Simulation summary

Pd4H3(100) surface (space group Cmmm) was studied in r2SCAN, where its workfunction equals 5.09 eV.
Tc3N(0001) surface (space group P6_3/mmc) was studied in r2SCAN, where its workfunction equals 5.61 eV.
NbZn2Ga(021) surface (space group Cmcm) was studied in r2SCAN, where its workfunction equals 4.35 eV.
Mo2As(001) surface (space group P4/nmm) was studied in r2SCAN, where its workfunction equals 3.85 eV.
Pd5Au2O8(010) surface (space group P2_1/c) was studied in PBEsol, where its workfunction equals 5.86 eV.
Within r2SCAN+rVV10, AlHf3S6(001) surface (space group C2/m) is found to have a workfunction of 4.56 eV.
HfTi2Nb3(30-1) surface (space group C2/m) was studied in PBEsol, where its workfunction equals 4.43 eV.
Zr2Se2S(111) surface (space group Fddd) was studied in r2SCAN, where its workfunction equals 4.53 eV.
The (01-18) surface of Ti3Cr4C7 (space group R-3m) (no spin) was studied in PBEsol, where its workfunction equals 4.65 eV.
Within LDA, the (210) surface of TaCr2 (space group Fd-3m) (no spin) is found to have a workfunction of 4.42 eV.
Within r2SCAN, Mg2HfIr2Cu(001) surface (space group P4/mmm) is found to have a workfunction of 4.18 eV.
Mo2Tc(211) surface (space group I4/mmm) was studied in r2SCAN+rVV10, where its workfunction equals 4.20 eV.
SrAuIn4(100) surface (space group Cmcm) was studied in r2SCAN, where its workfunction equals 3.84 eV.
Mo4ReSi3(211) surface (space group I4/mcm) was studied in r2SCAN, where its workfunction equals 4.65 eV.
Cs2BaIr(021) surface (space group Cmcm) was studied in r2SCAN+rVV10, where its workfunction equals 1.96 eV.
The (132) surface of Sc4ZrAu5 (space group P4/m) was studied in r2SCAN, where its workfunction equals 3.53 eV.